DFT results

r2SCAN-L run on Ge2N2O in #36, substitutional In on the Ge site (In_{Ge}), sublattice concentration 1/16 finished: total magnetic moment per cell = 1 Bohr magnetons, highest spin magnetic moment among all atomic sites = 0.217 Bohr magnetons